DFT results

At the LAK on r2SCAN geometries level, a Ga atom (bonded to 4 O; 3.56 Å from the defect) at an O vacancy (charge +2; the missing O was bonded to 2 Ga and 1 Zn; nearest metals Zn at 2.5 Å, Ga at 2.9 Å, Ga at 2.9 Å, Zn at 2.9 Å and Ga at 3.1 Å) in amorphous Ga-Zn-O with Ga:Zn = 1:1 (remark: such values missed their lab check; a learned potential made the glass; includes a lasting rearrangement of the glass) shows a ⁷¹Ga quadrupole coupling constant (C_Q) of 15.5 MHz.
According to r2SCAN+rVV10, a bilayer of GaSe-type Ga2SSe (Se-Ga-Ga-S from the bottom) on ZrS2 in AbC AbbA stacking (stacking notation starts at the bottom, capitals mark anions, common in-plane lattice imposed on the layers) (remark: not checked against measurements) has a calculated Eg of 0.8 eV.
According to optB88-vdW on rev-vdW-DF2 geometries, an ordered monolayer of the amine C4H11N (R-NH2 → RNH2*, R = butyl) on Pt(111) (clean surface) (5 × 10¹⁴ molecules/cm², 1 per cell) (remark: this kind of calculation missed its lab check; such changes were mostly too negative; noisy by about 0.05 eV) has a work function difference (coated minus uncoated) of -3.64 eV.
According to r2SCAN+rVV10 on rev-vdW-DF2 geometries, an ordered monolayer of the carboxylic acid C13H23F3O2 (R-COOH → RCOO* + H*, R = 12,12,12-trifluorododecyl, H* on a surface anion) on unmodified GaN (10-10) surface (remark: not checked against measurements; a small difference, which magnifies errors) has an energy change per molecule added on taking the packing density from 2.43 to 3.04 per nm² (negative if energy is released) of -4.8 eV and an energy change per molecule added on taking the packing density from 3.04 to 4.06 per nm² (negative if energy is released) of -3.2 eV.